DFT results

## NOTi₆ in #163
r2SCAN meta-GGA results
field gradient Vzz (Ti): -3.08 ×10²¹ V/m²
field gradient's asymmetry (Ti): 0.96
quadrupole coupling size (Ti): 18.4 MHz
highest NQR line (Ti): 3.55 MHz
field gradient Vzz (O): -0.31 ×10²¹ V/m²
field gradient's asymmetry (O): 0.00

## AgCoIrO₆ in #163
r2SCAN+U results
electrons per atom (filled shells, Ag 4d): 9.4
band centre from the Fermi level (filled shells, Ag 4d): -3.15 eV
electrons per atom (filled shells, Co 3d): 7.1
band centre from the Fermi level (filled shells, Co 3d): -2.76 eV
electrons per atom (filled shells, Ir 5d): 6.0
band centre from the Fermi level (filled shells, Ir 5d): -5.40 eV

## Te in #186
r2SCAN+rVV10 results
distance to the next valence band: 0.58 eV

## Tl6MnCl8 in Fm-3m
r2SCAN+U+rVV10 results
electrons per atom (filled shells, Tl 6s): 1.9
band centre from the valence band top (filled shells, Tl 6s): -3.50 eV
electrons per atom (filled shells, Tl 6p): 0.8
electrons per atom (filled shells, Mn 3d): 5.2
band centre from the valence band top (filled shells, Mn 3d): -2.96 eV
electrons per atom (filled shells, Cl 3p): 5.5